## hydroxylated monoclinic HfO2(-111), with 2.3 terminal OH and 2.3 bridging OH per nm², surface O atom (bonded to H and 2 Hf; 0.3 Å below the adsorbate-free surface's top heavy atom) beside the adsorbed product of the step O-Hf(OtBu)3* + H2O → O-Hf(OH)(OtBu)2* + tBuOH (earlier: Hf(OtBu)4 binds at O-H and loses OtBu as tBuOH), coverage 0.76 per nm²
r2SCAN+rVV10 results
remark: the product may have lower forms
interatomic distance between bonded O and H atoms: 0.96 Å
shortest O–Hf bond length: 2.20 Å
longest O–Hf bond: 2.31 Å

## hydroxylated wurtzite ZnO(0001), with 5.6 bridging OH per nm², surface O atom (bonded to H and Zn; accepting an H bond from O; 0.6 Å above the adsorbate-free surface's top heavy atom; one of 2 alike) beside intact adsorbed H2O2, coverage 0.92 per nm²
r2SCAN+rVV10 results
remark: the slab has an unscreened polarization field; at best metastable, as a reacted form is lower; a bond of the surface opens
interatomic distance between bonded O and H atoms: 0.96 Å
interatomic distance between bonded O and Zn atoms: 1.95 Å
H···A contact length of the accepted hydrogen bond (D = O): 1.37 Å